We ran DD-PBE0 + transition-state theory with r2SCAN prefactors on oxygen vacancy (V_O) in amorphous indium gallium oxide with In:Ga = 1:2 (180-atom sample no. 1) (remark: a learned potential made the glass; not checked against measurements; a lower path may be missing) and found that its log10 D (cm²/s) at 100 °C, EF at the CBM, with trapping in charge state 0 is -23.7, its log10 D (cm²/s) at 200 °C, EF at the CBM, with trapping in charge state 0 is -18.5, its log10 D (cm²/s) at 300 °C, EF at the CBM, with trapping in charge state 0 is -15.1 and its log10 D (cm²/s) at 400 °C, EF at the CBM, with trapping in charge state 0 is -12.8.
When oxygen vacancy (V_O) in amorphous gallium zinc oxide with Ga:Zn = 1:1 (162-atom sample no. 4) is calculated with r2SCAN + transition-state theory (remark: a learned potential made the glass; not checked against measurements; corrected for the glass's own relaxation), the log10(D [cm²/s]) (q = +2, T = 100 °C) is -24.8, the log10(D [cm²/s]) (q = +2, T = 200 °C) is -19.9, the log10(D [cm²/s]) (q = +2, T = 300 °C) is -16.8 and the log10(D [cm²/s]) (q = +2, T = 400 °C) is -14.6.
When V_O defect in amorphous In-Ga-Zn oxide, In/Ga/Zn = 10/1/1 (177-atom sample no. 4) is calculated with r2SCAN + transition-state theory (remark: a learned potential made the glass; not checked against measurements; a lower path may be missing), the log10(D [cm²/s]) (q = +2, T = 100 °C) is -18.1, the log10(D [cm²/s]) (q = +2, T = 200 °C) is -14.8, the log10(D [cm²/s]) (q = +2, T = 300 °C) is -12.7 and the log10(D [cm²/s]) (q = +2, T = 400 °C) is -11.3.
We ran r2SCAN + transition-state theory on hydrogen interstitial (H_i) in amorphous In-Zn oxide with In:Zn = 1:5 (mean over samples) (remark: a learned potential made the glass; the activation energy is too high, to judge by measurements) and found that its log10 D (cm²/s) at 100 °C, EF at the CBM, with trapping in charge state -1 is -16.2, its log10 D (cm²/s) at 200 °C, EF at the CBM, with trapping in charge state -1 is -13.1, its log10 D (cm²/s) at 300 °C, EF at the CBM, with trapping in charge state -1 is -11.1 and its log10 D (cm²/s) at 400 °C, EF at the CBM, with trapping in charge state -1 is -9.7.
We ran HISS + transition-state theory with r2SCAN prefactors on an O vacancy in amorphous In-Ga-Zn oxide (In:Ga:Zn = 5:1:3) (mean over samples) (remark: a learned potential made the glass; not checked against measurements) and found that its log10(D [cm²/s]) (q = +2, T = 100 °C) is -21.6, its log10(D [cm²/s]) (q = +2, T = 200 °C) is -17.3, its log10(D [cm²/s]) (q = +2, T = 300 °C) is -14.5 and its log10(D [cm²/s]) (q = +2, T = 400 °C) is -12.6.
We ran HSE06 (relaxed in HSE06) + transition-state theory with r2SCAN prefactors on hydrogen interstitial defect in amorphous In-Ga-Zn oxide of metal composition In:Ga:Zn = 1:4:1 (174-atom sample no. 1) (remark: a learned potential made the glass; the activation energy is too high, to judge by measurements) and found that its log10(D [cm²/s]) (q = +1, T = 100 °C) is -17.4, its log10(D [cm²/s]) (q = +1, T = 200 °C) is -14.1, its log10(D [cm²/s]) (q = +1, T = 300 °C) is -11.9 and its log10(D [cm²/s]) (q = +1, T = 400 °C) is -10.5.
When hydrogen interstitial defect in amorphous In-Ga-Zn oxide of metal composition In:Ga:Zn = 3:1:1 (mean over samples) is calculated with HSE06 + transition-state theory with r2SCAN prefactors (remark: a learned potential made the glass; the activation energy is too high, to judge by measurements), the log10(D [cm²/s]) (q = +1, T = 100 °C) is -18.5, the log10(D [cm²/s]) (q = +1, T = 200 °C) is -14.9, the log10(D [cm²/s]) (q = +1, T = 300 °C) is -12.5 and the log10(D [cm²/s]) (q = +1, T = 400 °C) is -10.8.
When interstitial H in amorphous In-Ga oxide (In:Ga = 1:1) (180-atom sample no. 7) is calculated with DD-PBE0 + transition-state theory with r2SCAN prefactors (remark: a learned potential made the glass; the activation energy is too high, to judge by measurements), the log10(D [cm²/s]) (q = +1, T = 100 °C) is -23.5, the log10(D [cm²/s]) (q = +1, T = 200 °C) is -18.8, the log10(D [cm²/s]) (q = +1, T = 300 °C) is -15.6 and the log10(D [cm²/s]) (q = +1, T = 400 °C) is -13.4.